substitutional Mn on Ru sites at the RuAl(110)/O-terminated α-quartz SiO2(0001) coincidence interface, one solute per 1.26 nm² of interface, lattice-matched at 10:6 surface cells with a 0° twist, mismatch strain of 1.1% and -1% taken up by SiO2 by r²SCAN (remark: not checked against measurements; an idealized interface, with no sites tried inside the SiO2; the partner has distorted; the host has moments that may be an artifact; the interface was relaxed in a higher electronic state; the conductor would break within itself first; the fracture surfaces are metastable; the bare oxygen-rich face may have a lower form) -> free-surface segregation energy from a substitutional site in bulk RuAl (negative if bound), solute on the RuAl fracture surface -0.88 eV